BeCdHgSe3 (P3m1, #156), +0.5% biaxial strain in the (0001) plane by HSE06 → atomic volume 25.2 Å³ per atom
Sc2PtGa (P4/mmm, #123) by r²SCAN → atomic volume 18.2 Å³ per atom
Ba2In (P-62m, #189) by HSE06 → atomic volume 46.9 Å³ per atom
Fe3CoNi4 (P4/mmm, #123) by PBEsol → a-axis length 2.457 Å, unit-cell parameter c 14.15 Å, ρ 8.972 g/cm³, avg. NN distance rNN 2.456 Å
ZnSnS (P3m1), on the lattice of HgSnS by r²SCAN → mean density of states in a window of roughly ±0.2 eV centred on EF 0.368 states/eV per atom, avg. Fermi velocity vF 5.383 10⁵ m/s
W3Se2Te4 (P3m1), +1.6% uniaxial strain along [1-100], other dimensions held by r2SCAN+rVV10 → mh* (harmonic average over directions) 0.611 m₀, total energy per atom referenced to zero strain 2.860 meV atom⁻¹, tension-positive uniaxial stress 2.334 GPa
VGe2 (Pnma) by HSE06 → E_form -0.13 eV/atom
FeBi2O6 (Pnnm, #58), at 10 GPa by r²SCAN → mean density of states in a window of roughly ±0.4 eV centred on EF 0.276 states/eV per atom, spin polarization P close to the Fermi level -8.19 %, largest single-site spin moment (m_max) 1.337 μ_B
Mg2ZnS2Te (P3m1, #156), on the lattice of Mg2SnS2Te by r²SCAN → avg. NN distance rNN 2.571 Å, avg. NN distance at the Zn site (6 neighbors) 2.852 Å
Cs2NaP (P63/mmc) by SevenNet-0 (machine-learned potential) → softest optical mode frequency at q = 0 (negative if unstable) 39.09 cm⁻¹
La2Ag3Al (Fmmm, #69) by MS-PBEl (remark: doubtful: it includes the strain energy of another functional's geometry) → E_form -0.36 eV/atom
BaMoPO6 (P312) by r²SCAN → atomic volume 13.7 Å³ per atom
Na2OsCl6 (R-3, #148), -1.5% biaxial strain in the (0001) plane, other dimensions held by PBEsol+SOC → largest single-site spin moment (m_max) 1.057 μ_B, largest magnitude of the atomic orbital moment μL 0.348 μ_B
HfIr6Sn (P4/mmm, #123) by mBEEF → E_form -0.42 eV/atom
MnZnGa4O8 (F-43m) by PBEsol (remark: doubtful) → mh* (harmonic average over directions) 3.551 m₀
Zr2Se3 (R-3, #148) by r²SCAN → E_form -1.57 eV/atom